First-principles data

formula & space group & functional & enthalpy of formation [eV/atom] \\
\hline
Ti3HfCN3 & R3m, No. 160 & r2SCAN & -1.71 \\
CdSnNSb & P3m1, No. 156 & PBE & 0.38 \\